{"compound": "Ni6As5Te3", "space_group": "P-3m1", "system": "(0001) surface, no spin", "method": "r²SCAN", "work function [eV]": 4.7}
{"compound": "Sc2Fe3Co intermetallic", "space_group": "Cmcm, orthorhombic", "system": "(010)-oriented surface", "method": "r²SCAN", "work function [eV]": 3.4}
{"compound": "Pd2RhTe2Se(103) surface", "space_group": "Pnma, orthorhombic", "method": "GGA-PBEsol", "work function [eV]": 4.9}
{"compound": "LiCaCuSi", "space_group": "Pmmn", "system": "(011) surface", "method": "r²SCAN", "work function [eV]": 2.7}
{"compound": "Sc3Hf2B4N3", "space_group": "P63/mmc", "system": "(10-18) surface", "method": "r²SCAN", "work function [eV]": 3.7}
{"compound": "Hf11N15", "space_group": "C2/m", "system": "(10-1) surface", "method": "r²SCAN", "work function [eV]": 5.9}
{"compound": "Ru3Si", "space_group": "P4/mmm", "system": "(101) surface", "method": "r²SCAN", "work function [eV]": 4.8}
{"compound": "Li3Ti3Mo4Si4N16(001) surface", "space_group": "P2/m, monoclinic", "method": "r²SCAN", "work function [eV]": 5.3}
{"compound": "CaRh2Zn3 intermetallic", "space_group": "P6/mmm, hexagonal", "system": "(11-20)-oriented surface", "method": "GGA-PBEsol", "work function [eV]": 4.2}
{"compound": "yttrium nickel sulfide Y2Ni2S", "space_group": "R-3m, rhombohedral", "system": "(01-15)-oriented surface", "method": "GGA-PBEsol", "work function [eV]": 3.5}
{"compound": "lutetium zirconium cobalt silicide LuZrCo2Si2", "space_group": "P21/m, monoclinic", "system": "(20-1)-oriented surface", "method": "r²SCAN", "work function [eV]": 3.7}
{"compound": "Ta3Ni2Si", "space_group": "Fd-3m", "system": "(100) surface, no spin", "method": "r²SCAN", "work function [eV]": 4.8}